DFT results

crystal	case	method	remark	log10 permeability in mol/(m s Pa) at 25 °C (dilute-gas limit, median of 5 cells)	log10 permeability in mol/(m s Pa) at 200 °C (dilute-gas limit, median of 5 cells)	log10 permeability in mol/(m s Pa) at 400 °C (dilute-gas limit, median of 5 cells)	log10 permeability in mol/(m s Pa) at 900 °C (dilute-gas limit, median of 5 cells)
densified SiO$_2$ glass	one NO molecule	transition-state theory on PBE0-D3(BJ) on r2SCAN+rVV10 geometries	not checked against measurements; the glass is a bond-switching model; the search can miss sites where the gas takes an electron or reacts; uncertain by an order of magnitude or more; a real film may be far more permeable; in some cells a lower path may be missing	-45.8	-34.7	-29.0	-23.1